Simulation summary

| compound | symmetry | case | method | surface energy σ [J/m2] |
|---|---|---|---|---|
| (010)-oriented Ag2SiSe3 surface | P2_1/c, No. 14 | t_film = 10.3 Å | PET-OMat-S (machine-learned potential) | 0.17 |
| (101)-oriented BaGd2PdO5 surface | P4/mbm, No. 127 | t_film = 8.7 Å | SevenNet-0+D3(BJ) (machine-learned potential) | 1.33 |